Computed values

monoclinic CdGe2O5 (space group C2/c)
functional: PBEsol
mean electronic relative permittivity: 4.339
long-wavelength refractive index (mean over directions): 2.083

CuAl3P2Se2 (space group P-4m2), -1% biaxial strain in the (001) plane
functional: PBEsol
remark: doubtful
mean electronic relative permittivity: 8.288
long-wavelength refractive index (mean over directions): 2.879

rhombohedral Cs2Ge2O3 (space group R-3m)
functional: PBEsol
remark: doubtful
mean electronic relative permittivity: 4.895
long-wavelength refractive index (mean over directions): 2.212

monoclinic MgZn3TeSe3 (space group Pm)
functional: PBEsol
remark: doubtful
mean electronic relative permittivity: 7.106
long-wavelength refractive index (mean over directions): 2.666

rhombohedral Ba2CaZn3O3S3 (space group R3)
functional: r²SCAN+D3(BJ)
mean electronic relative permittivity: 4.617
long-wavelength refractive index (mean over directions): 2.149
birefringence (extraordinary less ordinary index): -0.210

orthorhombic SnZn4Se5 (space group Imm2)
functional: PBEsol
remark: doubtful
mean electronic relative permittivity: 8.669
long-wavelength refractive index (mean over directions): 2.944

rhombohedral Cd2Be3S3Se2 (space group R3m)
functional: PBEsol
remark: doubtful
mean electronic relative permittivity: 6.602
long-wavelength refractive index (mean over directions): 2.569

Na2HgTe2 (space group I4/mmm)
functional: PBEsol
remark: doubtful
mean electronic relative permittivity: 5.361
long-wavelength refractive index (mean over directions): 2.315

Cs4AuCuAs2 (space group C2/m), at 8 GPa
functional: r2SCAN
remark: doubtful
mean electronic relative permittivity: 8.180
long-wavelength refractive index (mean over directions): 2.860

rhombohedral La3BiO6 (space group R-3)
functional: PBEsol
mean electronic relative permittivity: 4.880
long-wavelength refractive index (mean over directions): 2.209
birefringence (extraordinary less ordinary index): -0.058

rhombohedral Na4HgSb2 (space group R-3m)
functional: PBEsol
remark: doubtful
mean electronic relative permittivity: 7.511
long-wavelength refractive index (mean over directions): 2.741

orthorhombic CsHO (space group Cmc21)
functional: PBEsol
mean electronic relative permittivity: 3.119
long-wavelength refractive index (mean over directions): 1.766